[r²SCAN+rVV10] a-InGaZnO₄ functionalized with OH at 6.9 groups/nm², N atom (bonded to 2 C and Hf; N-C 1.45 Å, N-Hf 2.08 Å) of intact adsorbed Hf(NEtMe)4, coverage 0.43 per nm² (remark: one small patch, and a learned potential made the glass; the surface is metastable, as it has a lower form; at best metastable, as a reacted form is lower): z coordinate relative to the highest non-hydrogen atom of the slab without adsorbate = 3.2 angstrom
[r²SCAN+rVV10] adsorbate-free Pd(111), C atom (bonded to O and 2 C, and to Pd of the surface; C-O 1.35 Å, C-C 1.43 to 1.52 Å, C-surface Pd 2.16 Å) of intact adsorbed hexafluoroacetylacetone (enol), coverage 0.95 per nm²: z coordinate relative to the highest non-hydrogen atom of the slab without adsorbate = 2.3 angstrom